monoclinic Co5Cr [C2/m] | MEAM (force field) (remark: without LO-TO splitting) | highest-frequency Γ mode without LO–TO splitting: 248 cm⁻¹
Ir3RhAl4 [I4/mmm] | PET-OMAD-S (machine-learned potential) (remark: without LO-TO splitting) | highest-frequency Γ mode without LO–TO splitting: 418 cm⁻¹
tetragonal Fe5V4Nb [P4/mmm] | DFT (PBEsol) (remark: without LO-TO splitting) | highest-frequency Γ mode without LO–TO splitting: 319 cm⁻¹
monoclinic GaIn5TeSe5 [Cm] | rVV10 (remark: without LO-TO splitting) | highest-frequency Γ mode without LO–TO splitting: 232 cm⁻¹
tetragonal PdCo2Si2 [P4/mbm] | PET-OMat-S (machine-learned potential) (remark: without LO-TO splitting) | highest-frequency Γ mode without LO–TO splitting: 412 cm⁻¹
trigonal Mo3V2Nb4 [P-3m1] | PET-OMat-S (machine-learned potential) (remark: without LO-TO splitting) | highest-frequency Γ mode without LO–TO splitting: 245 cm⁻¹
LaPd4Sn2 [I4/mcm] | PET-OMat-S (machine-learned potential) (remark: without LO-TO splitting) | highest-frequency Γ mode without LO–TO splitting: 210 cm⁻¹
cubic Ir2Ba [P4_332] | DFT (PBEsol) (remark: without LO-TO splitting) | highest-frequency Γ mode without LO–TO splitting: 238 cm⁻¹
CaRhIrSn2 [P4/nmm] | MACE-MPA-0 (machine-learned potential) (remark: without LO-TO splitting) | highest-frequency Γ mode without LO–TO splitting: 198 cm⁻¹
tetragonal Mn2NbZr [P4/mmm] | MACE-MPA-0 (machine-learned potential) (remark: without LO-TO splitting) | highest-frequency Γ mode without LO–TO splitting: 220 cm⁻¹
rhombohedral ordered ScTe0.5S0.5 [R3m] | PET-OMAD-S (machine-learned potential) (remark: without LO-TO splitting) | highest-frequency Γ mode without LO–TO splitting: 335 cm⁻¹
monoclinic Mn2Ti7 [C2/m] | DFT (PBEsol) (remark: without LO-TO splitting) | highest-frequency Γ mode without LO–TO splitting: 302 cm⁻¹
trigonal Bi2Ti3HfP2 [P3m1] | DFT (PBEsol) (remark: without LO-TO splitting) | highest-frequency Γ mode without LO–TO splitting: 413 cm⁻¹
Cs2TlMnCl6 [Fm-3m] | DFT (PBEsol) (remark: without LO-TO splitting) | highest-frequency Γ mode without LO–TO splitting: 251 cm⁻¹
InGeTe3 [P21/m] | DFT (PBEsol) (remark: without LO-TO splitting) | highest-frequency Γ mode without LO–TO splitting: 185 cm⁻¹
orthorhombic ZnPtSr [Pnma] | DFT (PBEsol) (remark: without LO-TO splitting) | highest-frequency Γ mode without LO–TO splitting: 173 cm⁻¹